According to DFT (r2SCAN), CaAgSbO₄ in I4̄ has a hole mass (harmonic mean over directions) of 5.532 m_e, a shear modulus (Hill average) of 3.74 GPa, a Young's modulus (Hill average) of 10.83 GPa, an elastic constant C11 of 66.16 GPa and an elastic constant C12 of 50.25 GPa. At the DFT-PBEsol level, BaNbBiO₆ in P312 shows a hole mass (harmonic mean over directions) of 2.138 m_e, a shear modulus (Hill average) of 29.87 GPa, a Young's modulus (Hill average) of 79.60 GPa, an elastic constant C11 of 168.7 GPa and an elastic constant C12 of 98.83 GPa. At the DFT (LDA) level, Tl₂AlH₅ in P4/mmm (remark: doubtful) shows a hole mass (harmonic mean over directions) of 0.392 m_e. According to rVV10, Pb₄SO₃ in Pm has a hole mass (harmonic mean over directions) of 1.455 m_e and a highest zone-centre vibration of the computed cell of 384.7 cm⁻¹. At the DFT (r2SCAN) level, Cd2Si3GeO10 in P-1 (remark: doubtful) shows a hole mass (harmonic mean over directions) of 2.942 m_e. At the DFT-PBEsol level, Ti2Pt2GeC in R3m shows a hole mass (harmonic mean over directions) of 0.526 m_e. According to r²SCAN+D4, SrAlGaS₂Se₂ in Ama2 has a hole mass (harmonic mean over directions) of 0.768 m_e and an energy of mixing from SrGa2S2Se2 and SrAl2S2Se2 in the Cccm structure of 1.522 meV/atom. According to DFT (LDA), Li₂TlBiBr₆ in R3̄ has a hole mass (harmonic mean over directions) of 0.543 m_e.